Computed values

| formula | theory | remark | result |
|---|---|---|---|
| Au/Ag(111) (single adatom, 1.5% biaxial tensile strain) | r²SCAN+rVV10 | not checked against measurements | lowest hopping diffusion barrier 0.086 eV |
| Pt/Cu(110) (single adatom, 1.5% biaxial tensile strain) | DFT (PBEsol) | not checked against measurements | lowest hopping diffusion barrier 0.510 eV; Ea for hopping along the second-fastest diffusion direction 2.054 eV; barrier for replacement of a surface-layer atom by the adatom (exchange process) 0.370 eV |